crystal & symmetry & case & method & energy of substitution [eV] \\
\hline
Mg₂PdAu₄Zn & P4/mmm & indium replacing gold (In_Au), 1 of 16 replaced & r2SCAN & 0.35 \\